DFT results

We ran r2SCAN+U on CrF3 (space group I4/mcm) and found that its computed min. direct gap is 3.32 eV.
We ran r2SCAN+U on CuMg2NiO4 (space group Imma) and found that its ρ is 5.19 g/cm^3 and its decomposition energy (negative if stable) is 68 meV atom⁻¹.
We ran DFT-r2SCAN on Ti3Mn5Al (space group C2/m, No. 12) and found that its largest atom-resolved magnetic moment is 2.78 Bohr magnetons, its μ_0M is 0.26 T and its abs((N_↑ − N_↓)/(N_↑ + N_↓)) at E_F is 4 %.
We ran DFT-HSE06 on Fe7Al27N34 (space group C222, No. 21) and found that its computed min. direct gap is 2.45 eV.
When Zn2CrS4 (space group R3m, No. 160) is calculated with r2SCAN+rVV10, the ΔH_f is -0.8 eV/atom.
We ran DFT-r2SCAN on Ca2OSe (space group P-1) and found that its magnetization M is 0.0 μB per atom.
We ran r2SCAN+rVV10 on LaCr2As2 (space group I4/mmm) and found that its ρ is 6.60 g/cm^3, its E_coh is 4.40 eV/atom and its total density of states (TDOS) at E_F is 0.481 per eV per atom.
When Al3C2N (space group P3m1, No. 156) is calculated with DFT-r2SCAN, the magnetization M is 0.0 μB per atom.